## Ge on Cu's site in amorphous Cu50Ta50, mean over sites
RPBE on r²SCAN geometries results
remark: the same calculation in r2SCAN missed its lab check; a learned potential made the glass; only 1 site gave a value; sites were chosen for an easy hop of the host's atom
relative activation energy for vacancy hopping vs Cu (barrier difference less binding): 0.26 eV